DFT results

Formula; Symmetry; Case; experimental value; Functional; Remark; Specific surface energy [J m-2]
AlMo; Cmmm; (100)-oriented surface, slab thickness = 9.9 Å; -; PBEsol; doubtful: it includes the strain energy of another functional's geometry; 2.44
HfC; P6₃mc; (11-20)-oriented surface, slab thickness = 9.4 Å; HfC (phase not stated): mean surface energy = 2.13 J/m² (1723 K, multiphase equilibrium); PET-OMAD-S (machine-learned potential); -; 2.01
2H-GaSb; -; (10-10)-oriented surface, slab thickness = 7.6 Å; -; PBEsol; doubtful: it includes the strain energy of another functional's geometry; 0.47
TiTaC; Imma; (110)-oriented surface, slab thickness = 6.5 Å; -; PBE; doubtful: it includes the strain energy of another functional's geometry; 2.15
GaAlNP; P3m1; (11-20)-oriented surface, slab thickness = 5.2 Å; -; r2SCAN; -; 0.75
zinc-blende CdS; F-43m; (110) surface, 10.3 Å film; -; PBE+D3; -; 0.62
Al5GaAs6; P31m; (10-10) surface, 12.1 Å film; -; r²SCAN+D3(BJ)-ATM; doubtful: it includes the strain energy of another functional's geometry; 0.89
TiW₄; Fmmm; (010)-oriented surface, slab thickness = 4.5 Å; -; EAM (force field); -; 2.29
SnSiO₄; C222₁; (110)-oriented surface, slab thickness = 15.3 Å; -; r2SCAN; -; 0.61
vacancy-ordered double perovskite Rb₂PdCl₆; -; (111)-oriented surface, slab thickness = 11.4 Å; -; PET-OMAD-S (machine-learned potential); -; 0.07
zinc-blende ZnSe; -; (110)-oriented surface, slab thickness = 4.0 Å; surface energy = 0.6 J/m² ((110) face, fracture energy, fracture experiments); PBE+D3; -; 0.50
Pd; Fm-3m; (001)-oriented surface, slab thickness = 17.7 Å; Pd (fcc, Fm-3m): mean surface energy = 2.1 J/m²; PBEsol; doubtful: it includes the strain energy of another functional's geometry; 2.03
ScAlPAs; Pmn2₁; (100)-oriented surface, slab thickness = 6.1 Å; -; PET-MAD-S 1.6 (machine-learned potential); -; 0.75
AlB2-type CaGa₂; -; (11-20)-oriented surface, slab thickness = 4.3 Å; -; PBE; -; 0.86
TaMoN₂; P-3m1; (10-10)-oriented surface, slab thickness = 5.0 Å; -; PET-MAD-S 1.6 (machine-learned potential); -; 1.99
β-Ge3N4; P63/m; (0001) surface, 6.1 Å film; -; PBE; doubtful: it includes the strain energy of another functional's geometry; 1.87
antifluorite Na2S; Fm-3m; (110) surface, 11.6 Å film; -; MACE-MPA-0+D3(BJ) (machine-learned potential); -; 0.64
zinc-blende AlAs; F-43m; (110)-oriented surface, slab thickness = 16.2 Å; -; PBEsol+D3(BJ); doubtful: it includes the strain energy of another functional's geometry; 1.10
PtCu₃; Pmmm; (110)-oriented surface, slab thickness = 4.3 Å; -; MEAM (force field); -; 1.41
CdZnO₂; P3m1; (11-20)-oriented surface, slab thickness = 5.1 Å; -; SevenNet-0 (machine-learned potential); -; 0.64
Pd₃Li; Pm-3m; (111)-oriented surface, slab thickness = 6.7 Å; -; LDA; doubtful: it includes the strain energy of another functional's geometry; 1.60
CaSO₄; F-43m; (110)-oriented surface, slab thickness = 12.0 Å; -; SevenNet-l3i5 (machine-learned potential); -; 0.20
Pb₅S₄Te; R-3m; (11-20)-oriented surface, slab thickness = 8.6 Å; -; r2SCAN; doubtful: it includes the strain energy of another functional's geometry; 0.30
Al₂GeSiO₇; Cm; (010)-oriented surface, slab thickness = 11.8 Å; -; LAK; doubtful: it includes the strain energy of another functional's geometry; 1.93
cubic SrF₂; Fm-3m; (111)-oriented surface, slab thickness = 13.5 Å; surface energy = 0.43 J/m² (single crystal, (111) face, cleavage); PBE; -; 0.34
TaMoCN; P3m1; (11-20)-oriented surface, slab thickness = 4.4 Å; -; revPBE; doubtful: it includes the strain energy of another functional's geometry; 2.54
VRuN; I-4m2; (100)-oriented surface, slab thickness = 6.1 Å; -; PBE; -; 1.58
SrZn₂Sb₂; P-3m1; (11-20)-oriented surface, slab thickness = 9.0 Å; -; r2SCAN; doubtful: it includes the strain energy of another functional's geometry; 0.48
TaNbC; P3m1; (11-20)-oriented surface, slab thickness = 7.8 Å; -; PBE; -; 3.23
wurtzite ZnO; -; (10-10)-oriented surface, slab thickness = 8.4 Å; -; LDA; doubtful: it includes the strain energy of another functional's geometry; 1.09
AgInGe₂O₆; R-3; (11-20)-oriented surface, slab thickness = 10.4 Å; -; LAK; doubtful: it includes the strain energy of another functional's geometry; 0.65
χ-WCo₃; -; (0001)-oriented surface, slab thickness = 6.1 Å; -; PET-OMat-S (machine-learned potential); -; 2.67